First-principles data

Q: What does DFT-r2SCAN give for hexagonal close-packed aluminum (+1.6% [0001] uniaxial strain, lateral dimensions fixed)?
A: The average DOS within approximately ±0.2 eV of the Fermi level is 0.388 states/eV per atom, the Fermi velocity averaged over the Fermi surface is 15.42 10⁵ m/s and the σ_uniaxial (tensile > 0) is 2.518 GPa.

Q: What does DFT-PBEsol give for TlNa2KBr4 in P2/m, monoclinic?
A: The atomic volume is 30 Å³ per atom.

Task: estimate the DFT-HSE06 result for AlAu in P6/mmm, hexagonal.
Answer: frequency of the lowest Γ-point optical mode (negative values denote imaginary frequencies) -68.15 1/cm

Q: What does DFT-PBEsol give for ZnMgO2 in Cmmm, orthorhombic (under an applied pressure of 4.5 GPa) (remark: without LO-TO splitting)?
A: The highest phonon wavenumber at q = 0 (without LO–TO splitting) is 634 1/cm.